First-principles data

* Zr$_4$NS, thin (110)-oriented layer, film thickness ca. 8 Å, Miller indices {100} in the underlying tetragonal lattice, O substitution at the outermost S positions: HSE work function 3.1 eV
* tetragonal CaAu$_4$Ag$_2$ in I4/mmm, No. 139, (101) surface, 8.5 Å thick film: HSE work function 4.5 eV
* MoNiCu2 in P4mm, (110) surface, 7.3 Å film: HSE12s work function 4.1 eV
* orthorhombic lanthanum titanium trioxide, (100) surface, 5.6 Å thick film: optPBE-vdW work function 2.9 eV
* rhombohedral NiAu$_4$Sn$_{10}$ in R$\bar{3}$m, No. 166, (0001) surface, 19.9 Å thick film: SOGGA work function 4.0 eV
* NiFe, thin (110)-oriented layer, thickness ≈ 10 Å, indexed as {110} in the underlying cubic cell, Mn substituted for the outermost Fe: vdW-DF-cx work function 3.7 eV
* SrCoRuGe2 in I-4m2, (100) surface, 6.2 Å film: GGA-PBEsol work function 3.9 eV
* orthorhombic Ta$_2$NbW$_3$Mo$_6$ in Immm, No. 71, (001) surface, 20.1 Å thick film: r²SCAN+SOC work function 4.6 eV
* trigonal BaCaPt$_2$Ga$_2$ in P$\bar{3}$m1, No. 164, (11$\bar{2}$0) surface, 6.6 Å thick film: r²SCAN+D3(BJ) work function 3.1 eV
* orthorhombic ZrPtGe in Pnma, No. 62, (001) surface, 7.7 Å thick film: HSEsol work function 4.1 eV
* CN, thin (010)-oriented layer, about 11 Å thick, with silicon in place of the outermost carbon: HSE (remark: doubtful: this k-mesh is coarse for a metal) work function 5.5 eV
* monoclinic LaPdCuSn$_2$ in P2$_1$/m, No. 11, (010) surface, 8.9 Å thick film: HSE work function 4.1 eV
* hexagonal TaW$_3$N$_4$ in P$\bar{6}$m2, No. 187, (11$\bar{2}$0) surface, 4.3 Å thick film: r²SCAN+SOC work function 4.2 eV
* cementite-type Cr$_3$C, (001) surface, 4.5 Å thick film: r²SCAN work function 4.6 eV
* tetragonal Sc$_3$SnO in P4/mbm, No. 127, (100) surface, 12.3 Å thick film: r²SCAN+rVV10 work function 2.8 eV
* Ti$_2$Pd$_2$In, thin (100)-oriented layer, thickness: approx. 11 Å, indexing: ordered cell, substitution: Ag for outermost Pd: r²SCAN (remark: doubtful: the cells may be in different spin or electronic states, so their differences needn't come from the stated change) work function 3.7 eV
* tetragonal Sc$_5$PtAu$_4$ in P4/mmm, No. 123, (110) surface, 7.1 Å thick film: vdW-DF-cx work function 3.0 eV
* Ca$_2$AgIn, thin (100)-oriented layer, thickness ≈ 10 Å, indexed as {110} in the underlying cubic cell, Ba substituted for the outermost Ca: vdW-DF2 work function 3.0 eV
* hexagonal niobium ditelluride (NbTe$_2$) in P6$_3$/mmc, No. 194, 2D sheet, 2-layer stack: r²SCAN (remark: doubtful) work function 5.3 eV
* ZrAuIn, thin (10$\bar{1}$0)-oriented layer, ~12 Å thick, indexed on the ordered crystal's axes: GGA-PBEsol work function 4.0 eV
* trigonal VMo$_2$CrN$_4$ in P3m1, No. 156, (11$\bar{2}$0) surface, 4.2 Å thick film: HSE work function 4.1 eV
* tetragonal Ta$_5$Mo$_4$Ni in P4/mmm, No. 123, (101) surface, 9.4 Å thick film: v2-sregTM work function 3.7 eV
* Li2AuSn2 in I41/amd, (001) surface, 14.7 Å film: r²SCAN work function 3.9 eV
* rhombohedral Mg$_4$IrRh$_3$ in R$\bar{3}$m, No. 166, (10$\bar{1}$0) surface, 6.3 Å thick film: r²SCAN+D3(BJ) work function 4.1 eV
* tetragonal TaCu$_2$Al in P4/mmm, No. 123, (110) surface, 8.1 Å thick film: r²SCAN work function 4.4 eV
* tetragonal TiCo$_3$ in I4/mmm, No. 139, (100) surface, 7.1 Å thick film: r²SCAN (remark: doubtful) work function 4.1 eV
* trigonal TaNb$_2$VC$_2$ in P3m1, No. 156, (11$\bar{2}$0) surface, 9.2 Å thick film: r²SCAN+SOC work function 3.4 eV
* tetragonal Pt$_2$CuZn in I4/mmm, No. 139, (100) surface, 4.0 Å thick film: r²SCAN+SOC work function 5.1 eV
* CoPtSe$_4$, 2D sheet: GGA-PBEsol work function 5.4 eV
* rhombohedral Ti$_3$TaC$_2$N$_2$ in R$\bar{3}$m, No. 166, (11$\bar{2}$0) surface, 6.1 Å thick film: HSE work function 3.7 eV
* tetragonal U$_2$RuC$_2$ in I4/mmm, No. 139, (001) surface, 12.3 Å thick film: GGA-PBEsol work function 3.3 eV
* NbRuCo, thin (11$\bar{2}$0)-oriented layer, about 8 Å thick, with aluminum in place of the outermost cobalt: optPBE-vdW work function 4.4 eV